Bi$_3$SbTe$_6$ (R$\bar{3}$m), sulfur-for-tellurium substitution, at the 6c position of the ordered alloy, a site surrounded by 3 Bi at 3.07 Å on average, with chemical potentials set to their elemental values / r²SCAN+rVV10 with HSE06 band edges (remark: not checked against measurements) / formation energy with Fermi level in mid gap: -0.01 eV / most stable charge with Fermi level in mid gap: 0.00 e
molybdenum (210) (Im$\bar{3}$m), 15.5 Å thick slab, relaxed (1×1) surface, cleaved between atomic layers 0.70 Å apart, Mo atom 1.86 Å below the topmost atom / r2SCAN (remark: r2SCAN probably overstates the clean faces' magnetism) / outward displacement from the bulk site: 0.05 Å / lateral displacement from the bulk site: 0.01 Å / Bader charge: 0.04 e / shortest Mo-Mo distance: 2.574 Å